DFT results

LAK on r2SCAN geometries predicts that a Zn atom (bonded to 4 O at 1.92 to 2.07 Å) in amorphous InGaZnO$_{4}$ (a-InGaZnO$_{4}$) (quenched sample no. 5, free of defects) (remark: such values missed their lab check; a learned potential made the glass) has a ⁶⁷Zn quadrupolar coupling constant C_Q of -16.3 MHz.